Calculated properties

## GaAl3AsSb3 [R3m]
M06-HF results
calculated bandgap: 4.75 eV

## ZrRuCoGa [F-43m]
HISS results
remark: doubtful
calculated bandgap: 0.60 eV

## VSeBr [P2$_{1}$/m, No. 11], at 4 GPa
HISS results
calculated bandgap: 1.15 eV

## BiSbTe$_{2}$I$_{2}$ [Pm, No. 6]
r²SCAN+D3(BJ) results
calculated bandgap: 1.23 eV